Relaxed structures from a DFT study of interstitial O near the interface of amorphous HfO2 on amorphous InGaZnO4

They can include metastable forms and reference structures, such as a clean host or a free molecule. Learned potentials proposed many of the starting structures, and made any amorphous part.

A periodic cell (Ga20Hf40In20O161Zn20, charge +1, net moment 1 μB), relaxed in HSE06:
261
Lattice="11 0 0 0 11 0 0 0 26.3517" pbc="T T T"
O 7.771 1.051 0.122
O 6.068 8.427 0.187
In 1.675 9.302 0.249
O 5.191 0.071 0.433
O 4.391 5.757 0.434
O 3.42 8.295 0.649
Ga 0.927 4.326 0.748
In 9.523 2.196 0.828
Zn 5.24 2.035 0.971
O 10.408 5.59 0.974
O 0.136 7.983 1.148
O 7.617 9.818 1.545
Zn 6.933 7.404 1.624
O 7.213 5.404 1.703
In 4.822 9.568 1.797
In 1.899 1.048 1.892
O 0.803 10.288 1.909
O 0.786 2.848 2
O 1.855 5.393 1.997
In 9.749 9.557 2.008
Zn 7.271 0.666 2.065
O 3.664 2.159 2.174
In 3.636 6.615 2.195
Ga 9.002 5.522 2.311
O 6.6 2.441 2.38
O 8.728 7.5 2.379
Ga 0.646 6.78 2.491
O 9.242 0.802 2.6
O 9.239 3.647 2.658
O 5.335 7.767 2.8
Zn 2.975 3.772 2.922
O 3.261 10.477 2.851
Zn 6.197 4.227 2.966
O 1.987 7.851 3.103
O 5.915 10.89 3.35
O 4.498 4.913 3.475
Ga 1.711 9.646 3.589
Zn 4.28 0.974 3.7
O 10.45 5.94 3.66
In 0.115 3.844 3.795
Zn 8.173 2.487 3.911
O 10.256 9.311 4.021
O 1.228 0.629 4.111
O 7.642 6 4.541
In 10.21 0.391 4.635
O 1.994 4.018 4.585
In 9.072 7.616 4.582
In 5.753 7.216 4.776
Ga 6.848 10.408 4.842
O 6.76 3.314 5.03
O 3.65 6.853 4.96
O 7.249 8.672 4.997
O 8.178 0.707 5.225
O 10.195 2.647 5.194
O 3.754 1.727 5.383
O 2.085 9.458 5.433
In 3.612 4.863 5.565
Ga 7.24 4.843 5.917
In 2.035 0.638 6.099
Zn 5.427 2.18 6.085
Ga 2.99 8.037 6.152
O 5.97 0.105 6.31
O 5.62 5.643 6.315
O 9.894 7.512 6.5
O 10.975 10.752 6.516
O 4.748 8.484 6.719
Zn 0.367 8.802 6.792
Ga 10.631 3.056 6.952
Ga 7.737 0.982 7.099
O 0.06 4.771 7.426
O 8.318 4.896 7.409
O 1.799 7.44 7.39
Ga 4.878 10.158 7.465
O 1.004 1.937 7.591
O 3.28 4.524 7.574
Ga 9.749 6.092 7.611
O 6.478 2.256 7.701
O 3.138 10.721 7.703
O 9.194 2.171 7.77
Zn 5.536 6.983 7.751
Zn 1.729 5.62 8.11
O 8.455 10.587 8.055
In 10.387 0.386 8.447
O 7.177 7.292 8.699
O 0.585 9.535 8.844
In 7.792 3.464 8.94
O 5.756 10.424 9.022
Zn 2.02 2.271 9.163
Ga 4.191 4.54 9.268
O 4.495 6.441 9.272
O 10.241 6.665 9.345
In 7.55 9.203 9.268
Ga 2.367 10.002 9.256
Zn 5.492 1.392 9.457
O 3.928 2.689 9.545
O 6.096 4.487 10.004
O 3.625 8.909 10.006
O 2.387 5.401 10.112
Ga 10.886 8.33 10.076
O 2.135 0.475 10.272
O 7.166 1.96 10.288
O 10.079 0.91 10.399
O 8.995 3.965 10.614
In 6.316 6.604 10.556
Ga 3.144 7.142 10.554
O 9.26 9.02 10.597
Ga 9.607 5.691 10.797
O 1.345 2.757 10.944
O 1.382 7.902 11.071
O 6.467 8.781 11.08
Ga 4.898 9.838 11.114
O 5.015 0.663 11.293
In 8.318 0.683 11.378
Zn 0.636 0.61 11.557
In 3.368 1.846 11.567
Ga 1.691 4.409 11.634
O 8.157 6.438 11.617
Zn 6.768 3.364 11.703
O 10.985 5.206 11.907
O 4.535 6.736 11.877
O 3.476 3.917 12.145
In 9.854 3.243 12.474
In 8.572 8.452 12.539
O 0.274 9.948 12.561
O 4.223 9.412 12.79
O 7.924 2.176 12.896
Ga 4.449 5.222 12.887
Ga 1.037 8.324 12.956
O 8.077 10.511 13.013
O 10.764 1.565 13.189
O 6.172 4.533 13.155
O 2.626 1.019 13.313
O 10.373 7.482 13.344
O 1.996 6.697 13.44
Zn 5.517 8.264 13.495
O 1.152 3.914 13.589
Zn 7.743 5.807 13.719
O 7.223 7.645 13.835
O 9.376 4.611 13.987
Zn 10.266 10.723 13.95
Hf 0.215 5.728 14.118
Zn 3.252 10.325 14.14
Hf 1.418 2.119 14.458
Hf 7.419 0.973 14.628
O 4.245 5.513 14.713
O 1.834 8.852 14.736
O 5.653 2.26 15.075
Hf 2.978 7.137 15.255
O 4.707 8.203 15.325
Hf 5.66 4.239 15.397
O 8.957 10.889 15.388
O 0.655 0.31 15.512
O 8.435 2.358 15.719
O 7.334 5.199 15.674
O 6.081 10.829 15.716
O 2.869 2.61 15.838
O 1.636 5.667 15.813
O 0.098 2.783 15.937
O 10.193 6.013 15.904
O 3.335 10.733 16.049
Hf 9.176 4.273 16.183
Hf 4.515 1.254 16.511
Hf 9.997 1.152 16.574
Hf 1.306 9.73 16.701
Hf 5.838 9.033 16.765
O 7.514 8.046 16.936
O 2.398 7.851 17.127
O 10.802 8.256 17.128
O 5.383 4.286 17.336
Hf 0.591 6.404 17.424
Hf 1.752 3.338 17.467
O 10.874 4.335 17.642
O 10.465 10.596 17.821
O 5.094 7.404 17.91
O 5.838 1.462 18.03
O 8.305 4.617 17.957
Hf 9.042 8.749 18.132
O 3.464 2.272 18.249
Hf 6.743 6.104 18.152
O 9.329 1.969 18.305
O 2.247 10.247 18.346
O 2.099 5.136 18.534
O 5.09 9.915 18.505
O 7.955 10.394 18.568
O 1.031 1.971 18.657
Hf 3.539 8.489 18.991
Hf 5.205 3.204 19.135
O 8.121 7.182 19.202
Hf 9.814 3.772 19.287
O 10.588 6.122 19.316
Hf 9.646 0.403 19.643
Hf 6.296 0.24 19.728
Hf 2.556 0.831 19.658
O 5.843 5.279 19.703
O 1.666 7.757 19.677
O 9.987 8.942 19.969
O 6.826 2.486 20.15
Hf 1.376 5.753 20.344
O 4.548 1.257 20.36
O 8.636 4.771 20.538
O 0.505 0.175 20.609
O 4.248 7.584 20.645
O 2.972 9.901 20.61
O 0.421 4.016 20.699
O 9.669 2.196 20.761
O 4.174 3.814 20.788
O 8.082 0.16 20.93
Hf 9.266 6.689 20.899
Hf 0.809 9.114 21.012
O 2.278 1.992 21.355
O 5.966 9.905 21.419
Hf 4.675 5.712 21.578
Hf 7.518 3.53 21.7
O 0.172 7.03 21.736
Hf 0.387 2.216 21.814
O 7.924 7.829 21.875
O 2.543 5.904 21.966
Hf 4.185 9.199 22.226
Hf 4.113 2.32 22.3
O 6.522 5.201 22.285
Hf 7.863 9.773 22.396
O 2.061 8.685 22.617
O 10.038 9.587 22.564
O 4.001 0.205 22.823
O 8.978 5.656 22.842
O 6.143 2.423 22.865
O 5.061 7.327 23.06
O 4.153 4.284 23.212
O 8.648 2.904 23.261
O 0.637 0.819 23.429
Hf 1.556 6.933 23.405
O 0.374 3.367 23.479
Hf 7.248 6.707 23.529
O 8.474 0.064 24.066
O 7.057 8.77 24.067
O 3.254 2.105 24.28
Hf 9.682 4.387 24.305
Hf 10.443 10.47 24.312
O 6.071 0.336 24.535
O 3.982 9.247 24.48
Hf 7.241 2.014 24.567
O 0.161 5.945 24.568
O 2.982 6.357 24.695
Hf 4.069 0.222 24.838
O 5.925 5.855 24.908
O 0.513 8.636 24.932
Hf 1.208 2.139 24.966
Hf 4.028 4.389 25.17
O 8.542 6.182 25.243
Hf 4.601 7.436 25.306
O 5.591 3.09 25.711
O 8.288 3.505 25.66
Hf 7.194 10.066 25.738
O 8.894 8.705 25.81
O 10.788 0.967 25.872
O 10.785 3.448 25.916
Hf 10.223 7.093 25.882
O 2.31 3.691 26.02
O 2.349 0.347 26.106
Zn 6.942 4.825 26.226
O 9.547 9.921 26.216

A periodic cell (Ga20Hf40In20O161Zn20), relaxed in HSE06:
261
Lattice="11 0 0 0 11 0 0 0 26.3517" pbc="T T T"
O 7.844 0.905 0.069
O 5.998 8.382 0.114
In 1.714 9.328 0.239
O 4.295 5.74 0.426
O 5.128 0.07 0.485
O 3.401 8.268 0.691
Ga 0.969 4.266 0.819
In 9.47 2.1 0.863
Zn 5.229 1.992 1.039
O 10.602 5.614 1.031
O 0.216 8.013 1.122
O 7.63 9.681 1.541
Zn 6.968 7.432 1.579
O 7.158 5.338 1.725
In 4.842 9.526 1.817
In 9.704 9.566 1.847
O 0.759 10.305 1.867
In 1.919 1.016 1.966
Zn 7.259 0.518 2.064
O 0.883 2.838 2.106
O 1.924 5.313 2.098
Ga 9.004 5.456 2.206
In 3.632 6.574 2.25
O 8.809 7.37 2.233
O 3.688 2.104 2.275
O 6.66 2.37 2.374
Ga 0.637 6.711 2.437
O 9.261 0.823 2.628
O 9.28 3.63 2.62
O 5.357 7.708 2.781
O 3.217 10.389 2.857
Zn 2.958 3.71 3.007
Zn 6.193 4.152 2.974
O 1.949 7.786 3.13
O 5.867 10.795 3.411
O 4.514 4.853 3.528
Ga 1.627 9.572 3.573
O 10.46 5.914 3.681
Zn 4.255 0.859 3.75
Zn 8.175 2.428 3.828
In 0.126 3.863 3.834
O 10.278 9.277 3.907
O 1.23 0.575 4.118
O 7.667 5.977 4.548
In 9.134 7.563 4.494
In 10.202 0.35 4.586
O 1.996 3.97 4.701
In 5.809 7.163 4.745
Ga 6.865 10.348 4.859
O 6.799 3.265 5.035
O 3.699 6.846 4.96
O 7.305 8.618 4.981
O 8.19 0.656 5.229
O 10.211 2.626 5.197
O 3.765 1.643 5.429
O 2.041 9.405 5.441
In 3.639 4.856 5.585
Ga 7.267 4.807 5.906
In 2.018 0.598 6.096
Zn 5.452 2.146 6.063
Ga 3.01 8.019 6.146
O 6.009 0.067 6.342
O 5.649 5.611 6.33
O 9.923 7.492 6.458
O 10.955 10.735 6.497
O 4.754 8.478 6.739
Zn 0.387 8.782 6.752
Ga 10.655 3.036 6.94
Ga 7.755 0.971 7.082
O 0.076 4.747 7.449
O 8.337 4.893 7.41
O 1.828 7.42 7.4
Ga 4.88 10.15 7.479
O 1.008 1.904 7.611
O 3.302 4.519 7.601
Ga 9.776 6.085 7.579
O 6.491 2.244 7.704
Zn 5.556 6.971 7.738
O 3.136 10.705 7.705
O 9.207 2.163 7.766
Zn 1.744 5.607 8.109
O 8.46 10.596 8.083
In 10.401 0.379 8.434
O 7.188 7.3 8.701
O 0.595 9.535 8.834
In 7.824 3.453 8.927
O 5.743 10.418 9.053
Zn 2.051 2.263 9.159
Ga 4.216 4.543 9.277
O 4.526 6.439 9.285
O 10.256 6.667 9.327
In 7.562 9.206 9.274
Ga 2.37 9.997 9.258
Zn 5.523 1.407 9.448
O 3.953 2.693 9.554
O 6.122 4.487 10.018
O 3.637 8.905 9.993
O 2.401 5.417 10.134
Ga 10.898 8.327 10.058
O 2.172 0.472 10.283
O 7.199 1.965 10.288
O 10.107 0.915 10.393
O 9.007 3.968 10.62
In 6.344 6.61 10.551
Ga 3.16 7.152 10.551
O 9.28 9.024 10.6
Ga 9.625 5.694 10.778
O 1.384 2.762 10.948
O 1.39 7.922 11.071
O 6.486 8.795 11.089
Ga 4.918 9.869 11.071
O 5.059 0.692 11.299
In 8.351 0.697 11.38
Zn 0.661 0.646 11.552
In 3.403 1.855 11.569
Ga 1.71 4.418 11.645
O 8.185 6.447 11.606
Zn 6.8 3.387 11.692
O 10.99 5.217 11.912
O 4.559 6.756 11.887
O 3.509 3.93 12.146
In 9.86 3.28 12.5
In 8.592 8.47 12.54
O 0.304 9.994 12.576
O 4.218 9.447 12.742
O 7.949 2.204 12.899
Ga 4.479 5.234 12.885
Ga 1.054 8.364 12.952
O 8.143 10.54 13.034
O 10.803 1.612 13.196
O 6.206 4.554 13.169
O 2.681 1.063 13.338
O 2 6.738 13.443
O 10.393 7.516 13.358
Zn 5.505 8.252 13.404
O 1.191 3.962 13.587
Zn 7.769 5.833 13.73
O 7.213 7.649 13.788
O 9.383 4.648 14.018
Zn 10.288 10.774 13.954
Hf 0.224 5.76 14.13
Zn 3.315 10.358 14.141
Hf 1.463 2.168 14.464
Hf 7.463 1.029 14.646
O 4.254 5.54 14.708
O 1.87 8.905 14.732
O 5.688 2.316 15.084
Hf 2.993 7.171 15.238
O 4.704 8.252 15.241
Hf 5.681 4.281 15.389
O 9.011 10.962 15.416
O 0.708 0.375 15.526
O 8.472 2.423 15.732
O 7.331 5.28 15.74
O 6.104 10.921 15.706
O 1.644 5.703 15.808
O 2.9 2.661 15.86
O 0.139 2.854 15.924
O 10.204 6.051 15.929
O 3.422 10.767 16.062
Hf 9.189 4.326 16.245
Hf 4.548 1.333 16.545
Hf 10.053 1.235 16.597
O 7.561 8.371 16.69
Hf 5.793 9.12 16.69
Hf 1.345 9.779 16.682
O 2.434 7.885 17.118
O 10.85 8.323 17.06
O 5.389 4.273 17.325
Hf 0.624 6.461 17.423
Hf 1.761 3.37 17.493
O 10.857 4.329 17.686
O 5.129 7.442 17.824
O 10.466 10.642 17.817
Hf 9.032 8.9 17.939
O 8.283 4.633 18.014
O 5.875 1.495 18.078
Hf 6.64 6.066 18.095
O 9.335 2.03 18.312
O 3.485 2.293 18.277
O 2.273 10.274 18.339
O 2.088 5.184 18.543
O 5.106 9.924 18.518
O 1.052 1.927 18.588
O 7.971 10.494 18.564
O 8.077 7.289 18.951
Hf 3.522 8.524 18.992
Hf 5.259 3.233 19.203
O 10.582 6.155 19.228
Hf 9.757 3.837 19.354
Hf 9.621 0.475 19.645
O 5.737 5.34 19.631
O 1.631 7.799 19.65
Hf 6.28 0.196 19.739
Hf 2.562 0.865 19.663
O 9.932 8.907 19.9
O 6.902 2.746 20.243
O 4.61 1.302 20.391
Hf 1.308 5.781 20.361
O 0.48 0.175 20.589
Hf 9.239 6.952 20.608
O 4.2 7.591 20.623
O 2.981 9.94 20.602
O 0.432 4.019 20.696
O 8.721 4.96 20.676
O 9.704 2.23 20.763
O 4.102 3.823 20.773
O 8.059 0.189 20.931
Hf 0.775 9.141 21.01
O 2.273 1.967 21.386
O 5.962 9.862 21.403
Hf 4.526 5.709 21.539
O 0.07 7.036 21.686
Hf 0.383 2.217 21.888
Hf 7.583 3.7 21.898
O 7.922 7.779 21.856
O 2.446 5.931 21.983
O 6.348 5.274 22.157
Hf 4.141 2.333 22.33
Hf 4.135 9.228 22.253
Hf 7.88 9.758 22.375
O 10.051 9.551 22.526
O 2.024 8.679 22.564
O 4.054 0.21 22.839
O 6.183 2.494 22.95
O 4.972 7.369 23.079
O 4.08 4.273 23.203
O 8.795 2.728 23.28
O 8.5 5.288 23.253
O 0.621 0.782 23.452
Hf 7.021 6.737 23.459
Hf 1.441 6.966 23.451
O 0.437 3.352 23.558
O 8.496 0.053 23.995
O 7.104 8.806 24.029
O 3.267 2.081 24.297
Hf 9.697 4.239 24.43
Hf 10.4 10.381 24.357
Hf 7.363 1.851 24.544
O 10.947 6.03 24.519
O 3.882 9.251 24.516
O 6.098 0.256 24.581
O 2.862 6.343 24.691
Hf 4.112 0.212 24.883
O 5.853 5.81 24.914
O 0.61 8.598 24.884
Hf 1.216 2.021 25.029
Hf 3.985 4.34 25.177
O 8.249 7.024 25.205
Hf 4.496 7.396 25.361
O 8.261 3.344 25.702
O 5.512 3.092 25.811
O 8.649 5.785 25.809
Hf 7.268 9.94 25.787
O 10.754 0.789 25.882
Hf 10.166 7.247 25.931
O 9.338 9.29 25.914
O 10.792 3.304 26.039
O 2.287 3.635 26.037
O 2.353 0.38 26.125
Zn 6.799 4.652 26.279

A periodic cell (Ga20Hf40In20O161Zn20), relaxed in HSE06:
261
Lattice="11 0 0 0 11 0 0 0 26.3517" pbc="T T T"
O 7.843 0.906 0.066
O 5.997 8.383 0.111
In 1.712 9.33 0.237
O 4.293 5.742 0.424
O 5.127 0.072 0.483
O 3.4 8.27 0.688
Ga 0.968 4.267 0.817
In 9.47 2.101 0.861
Zn 5.228 1.994 1.037
O 10.601 5.615 1.029
O 0.215 8.014 1.12
O 7.628 9.683 1.539
Zn 6.967 7.433 1.577
O 7.157 5.34 1.723
In 4.841 9.528 1.814
In 9.703 9.567 1.845
O 0.758 10.306 1.865
In 1.918 1.017 1.964
Zn 7.257 0.52 2.061
O 0.881 2.839 2.104
O 1.922 5.314 2.096
Ga 9.002 5.457 2.204
In 3.631 6.575 2.247
O 8.807 7.371 2.231
O 3.687 2.106 2.273
O 6.659 2.372 2.372
Ga 0.636 6.712 2.435
O 9.26 0.824 2.626
O 9.278 3.631 2.617
O 5.355 7.709 2.778
O 3.216 10.39 2.854
Zn 2.957 3.711 3.006
Zn 6.193 4.153 2.972
O 1.948 7.788 3.127
O 5.866 10.796 3.409
O 4.513 4.855 3.526
Ga 1.626 9.574 3.571
Zn 4.254 0.861 3.748
O 10.459 5.915 3.679
Zn 8.174 2.429 3.826
In 0.125 3.864 3.831
O 10.276 9.278 3.905
O 1.229 0.576 4.116
O 7.665 5.979 4.545
In 9.132 7.564 4.492
In 10.201 0.352 4.583
O 1.995 3.971 4.699
In 5.807 7.164 4.742
Ga 6.864 10.349 4.857
O 6.797 3.267 5.033
O 3.697 6.848 4.958
O 7.303 8.619 4.979
O 8.188 0.657 5.227
O 10.21 2.627 5.195
O 3.763 1.645 5.427
O 2.04 9.406 5.439
In 3.637 4.857 5.583
Ga 7.266 4.808 5.904
In 2.017 0.599 6.094
Zn 5.451 2.147 6.06
Ga 3.008 8.021 6.144
O 6.008 0.068 6.34
O 5.648 5.612 6.328
O 9.922 7.493 6.456
O 10.954 10.737 6.495
O 4.753 8.48 6.737
Zn 0.385 8.783 6.75
Ga 10.654 3.038 6.938
Ga 7.753 0.973 7.08
O 0.074 4.749 7.446
O 8.335 4.895 7.407
O 1.827 7.421 7.398
Ga 4.878 10.152 7.477
O 1.007 1.906 7.609
O 3.3 4.521 7.599
Ga 9.774 6.087 7.577
O 6.489 2.246 7.702
Zn 5.554 6.973 7.736
O 3.135 10.707 7.703
O 9.205 2.165 7.763
Zn 1.742 5.609 8.107
O 8.459 10.598 8.081
In 10.399 0.381 8.431
O 7.187 7.301 8.698
O 0.594 9.537 8.832
In 7.823 3.455 8.925
O 5.742 10.42 9.051
Zn 2.05 2.265 9.157
Ga 4.215 4.545 9.275
O 4.524 6.441 9.283
O 10.254 6.669 9.324
In 7.561 9.208 9.271
Ga 2.368 9.999 9.255
Zn 5.522 1.409 9.445
O 3.952 2.695 9.552
O 6.121 4.489 10.016
O 3.636 8.907 9.991
O 2.4 5.419 10.132
Ga 10.897 8.329 10.056
O 2.171 0.474 10.281
O 7.198 1.967 10.286
O 10.106 0.916 10.391
In 6.342 6.612 10.549
Ga 3.159 7.154 10.549
O 9.006 3.97 10.618
O 9.279 9.026 10.598
Ga 9.624 5.696 10.775
O 1.383 2.764 10.945
O 1.388 7.924 11.068
O 6.484 8.796 11.087
Ga 4.917 9.871 11.068
O 5.058 0.694 11.297
In 8.35 0.699 11.378
Zn 0.66 0.649 11.55
In 3.402 1.857 11.567
Ga 1.708 4.42 11.642
O 8.184 6.449 11.604
Zn 6.798 3.389 11.69
O 10.988 5.219 11.91
O 4.558 6.758 11.885
O 3.508 3.932 12.145
In 9.859 3.282 12.498
In 8.59 8.472 12.538
O 0.303 9.996 12.574
O 4.217 9.448 12.739
O 7.947 2.206 12.897
Ga 4.478 5.236 12.882
Ga 1.052 8.366 12.949
O 8.142 10.542 13.031
O 10.801 1.614 13.193
O 6.205 4.556 13.167
O 2.679 1.065 13.336
O 1.999 6.74 13.441
O 10.391 7.519 13.356
Zn 5.503 8.253 13.4
O 1.189 3.964 13.585
Zn 7.768 5.835 13.728
O 7.211 7.65 13.786
O 9.381 4.65 14.016
Zn 10.286 10.776 13.951
Hf 0.223 5.762 14.128
Zn 3.314 10.36 14.138
Hf 1.461 2.17 14.461
Hf 7.461 1.031 14.643
O 4.253 5.541 14.706
O 1.869 8.907 14.729
O 5.687 2.317 15.081
Hf 2.992 7.173 15.236
O 4.702 8.254 15.238
Hf 5.68 4.283 15.386
O 9.009 10.964 15.413
O 0.707 0.377 15.523
O 8.47 2.425 15.729
O 7.329 5.283 15.739
O 6.102 10.923 15.703
O 1.643 5.705 15.805
O 2.898 2.663 15.857
O 0.137 2.856 15.921
O 10.203 6.053 15.927
O 3.42 10.769 16.059
Hf 9.188 4.327 16.243
Hf 4.547 1.335 16.542
Hf 10.052 1.236 16.594
O 7.56 8.374 16.686
Hf 5.791 9.122 16.687
Hf 1.344 9.781 16.679
O 2.433 7.887 17.115
O 10.849 8.325 17.058
O 5.388 4.274 17.322
Hf 0.623 6.463 17.42
Hf 1.76 3.372 17.491
O 10.856 4.331 17.684
O 5.129 7.444 17.82
O 10.465 10.644 17.814
Hf 9.031 8.902 17.935
O 8.282 4.634 18.012
O 5.873 1.496 18.075
Hf 6.639 6.067 18.091
O 9.334 2.031 18.31
O 3.483 2.294 18.275
O 2.272 10.275 18.336
O 2.087 5.186 18.54
O 5.105 9.925 18.516
O 1.051 1.929 18.586
O 7.97 10.496 18.562
O 8.076 7.291 18.947
Hf 3.521 8.526 18.989
Hf 5.258 3.234 19.2
O 10.581 6.156 19.225
Hf 9.756 3.839 19.352
Hf 9.62 0.477 19.642
O 5.736 5.341 19.628
O 1.63 7.8 19.647
Hf 6.279 0.197 19.736
Hf 2.561 0.867 19.661
O 9.931 8.909 19.897
O 6.901 2.748 20.241
O 4.609 1.304 20.388
Hf 1.307 5.783 20.359
O 0.479 0.176 20.587
Hf 9.237 6.955 20.604
O 4.199 7.593 20.62
O 2.98 9.941 20.599
O 0.431 4.021 20.694
O 8.72 4.961 20.674
O 9.703 2.231 20.761
O 4.101 3.825 20.771
O 8.058 0.19 20.929
Hf 0.774 9.142 21.007
O 2.272 1.968 21.384
O 5.961 9.863 21.401
Hf 4.524 5.71 21.536
O 0.069 7.037 21.683
Hf 0.382 2.218 21.886
Hf 7.582 3.702 21.896
O 7.922 7.78 21.854
O 2.445 5.933 21.98
O 6.346 5.276 22.154
Hf 4.14 2.334 22.327
Hf 4.133 9.229 22.251
Hf 7.879 9.759 22.373
O 10.05 9.553 22.523
O 2.023 8.681 22.561
O 4.053 0.211 22.837
O 6.182 2.496 22.948
O 4.97 7.37 23.077
O 4.079 4.275 23.201
O 8.794 2.728 23.277
O 8.496 5.287 23.252
O 0.62 0.784 23.449
Hf 1.439 6.968 23.448
Hf 7.019 6.739 23.456
O 0.436 3.353 23.556
O 8.495 0.053 23.992
O 7.103 8.807 24.027
O 3.266 2.083 24.294
Hf 9.697 4.24 24.428
Hf 10.399 10.383 24.354
Hf 7.363 1.852 24.542
O 10.946 6.031 24.516
O 3.881 9.252 24.513
O 6.097 0.257 24.579
O 2.861 6.345 24.689
Hf 4.111 0.214 24.881
O 5.851 5.811 24.911
O 0.609 8.6 24.882
Hf 1.215 2.022 25.027
Hf 3.984 4.342 25.175
O 8.248 7.025 25.202
Hf 4.494 7.398 25.359
O 8.26 3.345 25.699
O 5.511 3.093 25.81
O 8.648 5.787 25.807
Hf 7.267 9.941 25.784
O 10.753 0.79 25.879
Hf 10.165 7.248 25.929
O 9.337 9.291 25.911
O 10.791 3.305 26.036
O 2.285 3.636 26.035
O 2.352 0.381 26.123
Zn 6.799 4.654 26.276
